DFT results

[hybrid DFT (HSE06)] tetragonal Cs2CuGaAs2 (P4_2/m, #84): computed direct band gap = 1.72 eV